Calculations on MnNi4Ga [C2/m] with r²SCAN yield a manganese 3d occupation number per atom of 5.6, an occupied Mn 3d band centre relative to EF of -2.83 eV, a nickel 3d occupation number per atom of 8.9, an occupied Ni 3d band centre relative to EF of -1.81 eV, a gallium 4s occupation number per atom of 1.3 and an occupied Ga 4s band centre relative to EF of -7.67 eV.

With r²SCAN, we obtain for Sc4SbS2 [Cmcm] an interband contribution to ε2 at 0.5 eV of 74, an interband contribution to ε2 at 0.75 eV of 47, an interband contribution to ε2 at 1 eV of 24, an interband contribution to ε2 at 1.25 eV of 18, an interband contribution to ε2 at 1.5 eV of 16 and an interband contribution to ε2 at 2 eV of 12.

With r²SCAN, we obtain for YAsSe [Pnma] a modulus of rigidity of 52.1 GPa, an E-modulus of 128 GPa, a Poisson coefficient of 0.23, a mass per unit volume of 5.98 g/cm^3, a bulk modulus of elasticity of 78.6 GPa and a universal anisotropic index of 0.37.

With r2SCAN+rVV10, we obtain for KPb2(CO3)2F [P63/mmc] a DOS effective mass md* of the conduction band of 0.60 mₑ, an effective DOS Nc (T = 300 K) of 1.2e+19 cm⁻³, an energy of the next conduction band above the lowest one of 0.89 eV, a hole eff. mass of 1.1 mₑ, a DOS effective mass m*_DOS (holes) of 4.8 mₑ and an effective DOS Nv (T = 300 K) of 2.6e+20 cm⁻³.

Calculations on La2Rh6GeB [Pmmn] with r²SCAN yield an optical absorption per unit volume of a small spherical particle in water between 400 and 700 nm of 14 μm²/μm³ and an optical absorption per unit volume of a small spherical particle in water between 700 and 1350 nm of 3.8 μm²/μm³.

With r²SCAN, we obtain for BaAuAl2Ge [I4mm] an average Bader volume of Ba of 25.4 Å^3, an average Bader volume of Au of 34.7 Å^3, an average Bader volume of Al of 11.1 Å^3 and an average Bader volume of Ge of 30.2 Å^3.

Calculations on V2Ni6Pt [C2/m] with r²SCAN yield a ρ × λ (worst axis) of 20.0 ×10⁻¹⁶ Ω m².

Calculations on the 99Ru Mössbauer spectrum of Ti2CrRu [P4/mmm] with r²SCAN yield a Ru isomer shift relative to Ru metal of 0.06 mm/s, a Mössbauer quadrupole coupling of ruthenium of -0.20 mm/s, an electric field gradient Vzz at Ru of -2.61 ×10²¹ V/m² and an asymmetry parameter η of the Ru EFG tensor of 0.00.